Calculated properties

r2SCAN meta-GGA run on calcium vanadium carbide CaVC [P4/nmm, no. 129] finished: density = 3.28 g/cm³, energy above competing phases = 195 meV/atom, cohesive energy = 5.02 eV/atom, states at Fermi level = 0.45 per eV per atom
r²SCAN+rVV10 run on Ti2CN4 [Pnma, no. 62] finished: volume = 9.4 Å³ per atom
HSE06 hybrid DFT run on LaCu7O12 [Im-3] finished: volume = 9.6 Å³ per atom
r2SCAN meta-GGA run on Sr3AuPO2 [Cmme, no. 67] finished: calculated band gap = 1.55 eV